Calculated properties

Calculations on Cl migration by the interstitial mechanism in Mo (space group Im-3m) (at the highest saddle for diffusion in three dimensions, Cl next to 5 Mo) with r2SCAN yield a closest Cl-Mo contact of 2.14 Å, a distance from Cl to the nearest ideal Mo lattice site of 1.67 Å and a jump length of Cl of 1.12 Å.